Crystal & Symmetry & System & Theory & Result & experiment \\
\hline
Sr3Ga3TaSi2O14 & P321 & - & a learned potential, harmonic, on a structure that the potential relaxed and DFT didn't & wavenumber of the lowest-lying q = 0 optical phonon computed with an ML potential (negative for an unstable mode) 67 cm-1; ω$_{max}$(Γ) (MLIP, no LO-TO splitting) 1011 cm-1; lowest phonon frequency at cell-doubling wavevectors from a machine-learning potential (negative if imaginary) 55 cm-1; imaginary soft-mode frequency from an ML potential (most negative value, 0 if none) 0 cm-1; MLIP maximum phonon frequency 1057 cm-1; average vibrational frequency calculated with a machine-learned force field 404 cm-1 & - \\
TiTaSe & P4/nmm & - & r2SCAN+rVV10 & B$_{0}$ 73 GPa & - \\
Sc3Pt2 & P-3m1 & - & r2SCAN+rVV10 & magnetic moment 0.0 μB/atom & - \\
In$_{4}$HgTe$_{3}$ & P2/c, no. 13 & - & HSEsol & magnetic moment 0.0 μB/atom & - \\
ilmenite-type magnesium metasilicate & - & - & r²SCAN & lattice contribution to the thermal conductivity at 300 K, maximized over direction (Boltzmann equation, r2SCAN functional) 28.09 W/mK; increase in κ$_{L}$ from natural abundance to isotopically pure at 300 K in r2SCAN 2.04 % & - \\
Ru$_{2}$MgSc$_{3}$ & P4/mmm, no. 123 & - & r²SCAN & mean imaginary relative permittivity ε″ due to interband transitions in the 800–2500 nm range 27.5; average C$_{abs}$/V of a small sphere in water (λ = 700–1350 nm) 7.3 μm² per μm³; average C$_{abs}$/V of a small sphere in water (λ = 400–700 nm) 16.6 μm² per μm³ & - \\
Cd$_{2}$Hg & I4/mmm, no. 139 & - & Ziman's formula (on r2SCAN's electron-phonon coupling, with PBEsol's spin-orbit correction) & r2SCAN phonon-limited temperature coefficient of resistivity α at 300 K with any correction for spin-orbit coupling 0.336 % per K & - \\
zirconium orthosilicate & I4$_{1}$/amd, no. 141 & temperature: 300 & Boltzmann equation in PET-MAD, on a structure that the potential relaxed and DFT didn't & relative coherence contribution to the lattice thermal conductivity at 300 K (BTE, machine-learned potential) 1.57 %; fraction of the scattering of heat-carrying phonons arising from four-phonon (4ph) processes at 300 K in a Boltzmann transport calculation with a machine learning interatomic potential (MLIP) 3.7 %; cutoff MFP giving half of the total lattice thermal conductivity at 300 K by the BTE with a machine-learned force field 49.6 nm; κ$_{lat}$ (a axis, 300 K, MLIP-BTE) 20.22 W/mK; κ$_{L}$ along b at 300 K (BTE, MLIP) 20.22 W/mK; κ$_{L}$ along c at 300 K (MLIP-BTE) 29.78 W/mK & thermal conductivity = 0.0401 W/(cm K) (zircon, single crystal, in the basal plane, 318.7 K, natural crystal with some impurity), thermal conductivity = 4.05 W/(m K) (zircon, single crystal, along c, 311 K, natural mineral, high vacuum apparatus) \\